We ran RPA+ on HSE06's orbitals on diffusion of interstitial potassium in zinc-blende GaAs (singly positive) and found that its migration energy for three-dimensional diffusion is 1.33 eV. When Be migration by the vacancy mechanism in GaP in F-43m (zinc-blende, on Ga's site, paired with a vacancy of Ga, charge -4) is calculated with DFT (r2SCAN) (remark: The guest and the vacancy have formal charges of one sign, so they may repel, and be kept together only by the definition), the migration barrier in all three dimensions is 2.16 eV and the highest solute-jump saddle-point energy Esp is 2.16 eV. We ran DFT (r2SCAN) on V_O-mediated S_O diffusion in rutile SnO2 (doubly positive) and found that its migration energy along [0 0 1] is 2.19 eV, its highest solute-jump saddle-point energy Esp is 2.05 eV and its Em (3D, upper bound) is 2.24 eV. When V_Ge-mediated Y_Ge diffusion in rutile GeO2 (net charge -5) is calculated with RPA+ on HSE06's orbitals (remark: The guest and the vacancy have formal charges of one sign, so they may repel, and be kept together only by the definition; this method missed its lab check), the activation energy for migration in the (1 1 0) plane is 2.66 eV. We ran hybrid DFT (HSE06) on diffusion of interstitial arsenic in rhombohedral LiTaO3 (net charge +5) (remark: The lowest form's or the saddle's largest moves, in the smaller cell and then in HSE06, add up to over 0.8 Å, so HSE06's value is less sure) and found that its migration barrier in all three dimensions is 3.04 eV. When diffusion of interstitial cobalt in diamond-cubic Ge (singly positive, unpaired electrons: 2) is calculated with RPA+ on HSE06's orbitals (remark: The search reached its limit of time before it had tried every likely hop, so a lower path is likelier than usual; The program warned of gap_may_close), the migration energy for three-dimensional diffusion is 0.41 eV. When N migration by the interstitial mechanism in Y3Al5O12 (garnet, charge -1) is calculated with RPA+ on r2SCAN's orbitals (remark: this method missed its lab check), the migration energy along the [1 1 -1] direction is 0.98 eV. When diffusion of interstitial iron in 3C-SiC (doubly positive) is calculated with DFT (r2SCAN) (remark: At the highest saddle the closed shell isn't the lowest electronic state; If the spin changes on the way, to 4 unpaired electrons, the barrier in r2SCAN could be as low as 2.76 eV; If the spin changes on the way, to 4 unpaired electrons, the barrier in HSE06 could be as low as 2.55 eV; If the spin changes on the way, to 2 unpaired electrons, the barrier in r2SCAN in the smaller cell could be as low as 2.86 eV), the migration barrier in all three dimensions is 3.44 eV. We ran HSE06 on a learned potential's paths on diffusion of interstitial bismuth in tetradymite Bi2Te2S (ion charge: 3, path: the easiest) and found that its E_mig is 1.15 eV. When N migration by the vacancy mechanism in SnO (tetragonal, on O's site, paired with a vacancy of O, charge +1) is calculated with DFT (r2SCAN) (remark: this method missed its lab check), the activation energy for migration in the (0 0 1) plane is 1.16 eV. When V_Be-mediated In_Be diffusion in wurtzite BeO (singly negative) is calculated with RPA+ on HSE06's orbitals (remark: this method missed its lab check), the activation energy for migration in the (0 0 1) plane is 2.20 eV. We ran HSE06 on a learned potential's paths on migration of the gallium vacancy in ordered GaAs0.875P0.125 in No. 216 (ion charge: 3, path: the easiest) and found that its E_mig is 2.11 eV. We ran CCSD(T) embedded in RPA+ on diffusion of interstitial boron in bulk 2H-WS2 (singly negative) (remark: The program warned of gap_may_close; The region's orbitals weren't clearly set apart from the rest in both structures, so the two regions may not be alike; The program warned of embedding_orbital_count_uncertain and gap_may_close; this method missed its lab check) and found that its activation energy for migration in the (0 0 1) plane is 1.34 eV. We ran RPA+ on HSE06's orbitals on B migration by the interstitial mechanism in Si2N2O (orthorhombic, charge -1) (remark: this method missed its lab check) and found that its activation energy for migration in the (0 0 1) plane is 3.36 eV. When migration of the sodium vacancy in rock-salt NaBr (singly negative) is calculated with hybrid DFT (HSE06), the single-hop diffusion barrier at the shortest hop distance of 4.21 Å is 0.57 eV. When F migration by the interstitial mechanism in Y2O3 (bixbyite, charge -1) is calculated with DFT (r2SCAN) (remark: this method missed its lab check), the migration energy for three-dimensional diffusion is 1.90 eV. We ran DFT (r2SCAN) on diffusion of interstitial platinum in β-Ga2O3 (net charge 0) and found that its migration energy along [0 1 0] is 0.87 eV, its upper-bound estimate of the (2 0 -1) in-plane migration energy barrier is 2.33 eV and its Em (3D, upper bound) is 2.78 eV. We ran hybrid DFT (HSE06) on diffusion of interstitial zinc in diamond-cubic Si (doubly positive) and found that its migration energy for three-dimensional diffusion is 0.42 eV. We ran DFT (r2SCAN) on Mn migration by the interstitial mechanism in SiGe (ordered zinc-blende, charge 0, unpaired electrons: 3) and found that its migration energy for three-dimensional diffusion is 0.59 eV. We ran CCSD(T) embedded in RPA+ on diffusion of interstitial iron in polar orthorhombic HfO2 (net charge 0, unpaired electrons: 2) (remark: The program warned of embedding_open_shell_cut; this method missed its lab check) and found that its migration energy along the [0 0 1] direction is 1.57 eV. We ran DFT (r2SCAN) on diffusion of interstitial magnesium in rhombohedral YOF (doubly positive) (remark: The lowest form's or the saddle's largest moves, in the smaller cell and then in HSE06, add up to over 0.8 Å, so HSE06's value is less sure) and found that its migration barrier in all three dimensions is 3.23 eV. When diffusion of interstitial antimony in zinc-blende ZnSe (singly positive) is calculated with DFT (r2SCAN), the migration barrier in all three dimensions is 0.54 eV. We ran RPA+ on HSE06's orbitals on diffusion of interstitial iron in monoclinic ZrO2 (net charge 0, unpaired electrons: 2) (remark: this method missed its lab check) and found that its activation energy for migration in the (1 0 0) plane is 2.28 eV. We ran DFT (r2SCAN) on diffusion of interstitial potassium in zinc-blende ZnTe (singly positive) (remark: The lowest form's or the saddle's largest moves, in the smaller cell and then in HSE06, add up to over 0.8 Å, so HSE06's value is less sure; this method missed its lab check) and found that its migration energy for three-dimensional diffusion is 1.11 eV. When Al migration by the vacancy mechanism in zinc-blende AlP in F-43m (charge: 3, path: the easiest) is calculated with r2SCAN on a learned potential's paths, the E_mig is 1.73 eV. We ran hybrid DFT (HSE06) on diffusion of interstitial molybdenum in hexagonal BN (doubly positive, unpaired electrons: 2) and found that its (0 0 1) in-plane migration barrier is 1.81 eV. We ran DFT (r2SCAN) on V_Zr-mediated Mo_Zr diffusion in rock-salt ZrN (remark: The lowest form has the vacancy as far from the guest as the definition allows, so they may repel, and be kept together only by the definition) and found that its migration barrier in all three dimensions is 3.93 eV and its highest solute-jump saddle-point energy Esp is 3.93 eV. When diffusion of interstitial zinc in bixbyite Sc2O3 (doubly positive) is calculated with DFT (r2SCAN), the migration barrier in all three dimensions is 0.77 eV. When diffusion of interstitial bromine in rutile TiO2 (singly negative) is calculated with DFT (r2SCAN) (remark: In r2SCAN another form that isn't compact lies up to 0.2 eV below the one that the barrier counts from; The lowest form's or the saddle's largest moves, in the smaller cell and then in HSE06, add up to over 0.8 Å, so HSE06's value is less sure), the migration barrier in all three dimensions is 1.37 eV. We ran CCSD(T) embedded in RPA+ on diffusion of interstitial magnesium in β-Si3N4 (doubly positive) (remark: this method missed its lab check) and found that its migration energy along the [0 0 1] direction is 0.10 eV. When diffusion of interstitial iron in zircon-type ZrSiO4 (triply positive, unpaired electrons: 5) is calculated with RPA+ on HSE06's orbitals (remark: this method missed its lab check), the migration energy along the [0 0 1] direction is 0.42 eV. When diffusion of interstitial sodium in zinc-blende BAs (singly positive) is calculated with DFT (r2SCAN), the migration barrier in all three dimensions is 1.98 eV.